Computed values

| compound | space group | method | remark | result |
|---|---|---|---|---|
| triclinic C10H6Cl4GaNSe2 | P-1 | r2SCAN+rVV10 | - | average partial charge on nitrogen by Bader partitioning -1.15 e; average partial charge on hydrogen by Bader partitioning 0.09 e; average partial charge on gallium by Bader partitioning 1.64 e; average partial charge on carbon by Bader partitioning 0.02 e; average partial charge on selenium by Bader partitioning 0.61 e; average partial charge on chlorine by Bader partitioning -0.62 e |
| rhombohedral Ca2LaZn9 | R-3m | r2SCAN | - | elastic shear modulus 35.8 GPa; Young's modulus (Y) 91.0 GPa; Poisson ratio (ν) 0.27; crystal density 5.99 g/cm³; bulk modulus 65.7 GPa; elastic anisotropy (universal index) 0.12 |
| tetragonal Zr2CrIr2CuAl2 | P-4m2 | r2SCAN | - | mean ε2 over 800–2500 nm (interband only, no Drude term) 16 |
| CuNbSe2 | P21/m | r2SCAN | - | mean atoms-in-molecules (AIM) basin volume for Cu 13.1 Å^3; mean atoms-in-molecules (AIM) basin volume for Nb 14.5 Å^3; mean atoms-in-molecules (AIM) basin volume for Se 24.0 Å^3 |
| La3WN5 | I4/mcm | r2SCAN | - | mean atoms-in-molecules (AIM) basin volume for La 18.9 Å^3; mean atoms-in-molecules (AIM) basin volume for W 11.6 Å^3; mean atoms-in-molecules (AIM) basin volume for N 14.8 Å^3 |
| Sr2IrGa | R3m | r2SCAN+rVV10 | - | V/N 32.4 Å^3/atom |
| Mo3AlB4 | Pmmm | r2SCAN | - | imaginary dielectric function ε_2 (interband only) at 3 eV 17; imaginary dielectric function ε_2 (interband only) at 5 eV 12 |
| SrSnO3 | P4/mbm | r2SCAN | - | elastic tensor component C11 265 GPa; elastic tensor component C12 97.2 GPa; elastic tensor component C13 108 GPa; elastic tensor component C33 310 GPa; elastic tensor component C44 98.2 GPa; elastic tensor component C66 101 GPa |
| rhombohedral Mg3HfRh4 | R-3m | r2SCAN | - | Fermi-level density of states 0.39 per eV per atom |
| trigonal Li2BaSrAsP | P3m1 | HSE06 | - | calculated min. direct gap 1.76 eV; bandgap calculated with spin–orbit coupling (SOC) 1.56 eV |
| rhombohedral Ce2CoRu3 | R-3m | r2SCAN | - | nearest-neighbour Co–Ru distance 2.51 angstrom; nearest-neighbour Ce–Ru distance 2.83 angstrom |
| tetragonal Li2CdNpF8 | I-4 | r2SCAN+U | - | mean atoms-in-molecules (AIM) basin volume for Li 3.1 Å^3; mean atoms-in-molecules (AIM) basin volume for Cd 13.3 Å^3; mean atoms-in-molecules (AIM) basin volume for Np 15.1 Å^3; mean atoms-in-molecules (AIM) basin volume for F 14.0 Å^3 |
| orthorhombic Ca2Au3Zn | Pmm2 | r2SCAN | - | V/N 22.3 Å^3/atom |
| monoclinic Cs3CrF6 | C2/m | HSE06 | - | max. abs. magnetic moment per Cr atom (within atomic spheres) 2.44 Bohr magnetons |
| Zr2Cu2Ga3 | Cmcm | r2SCAN | metallic, and in good metals electrons carry most of the heat | ratio of bulk to shear moduli (K/G) 1.70; longitudinal sound velocity v_L 5.55 km s⁻¹; transverse elastic wave velocity v_t 3.19 km s⁻¹; average sound velocity 3.54 km s⁻¹; characteristic Debye temperature Θ 415 K; minimum phonon thermal conductivity 1.0 W/(m·K) |
| trigonal Hg2UF6 | P-31m | r2SCAN+rVV10 | - | plasma frequency ω_p 2.86 eV; rms Fermi velocity ⟨v_F²⟩^(1/2) 4.00 ×10⁵ m/s; product of resistivity and mean free path 50.1 ×10⁻¹⁶ Ω m²; lowest free-carrier plasma energy 0.19 eV; largest principal plasma frequency 3.50 eV; product of resistivity and electron mean free path along the most favourable axis 33.5 ×10⁻¹⁶ Ω m² |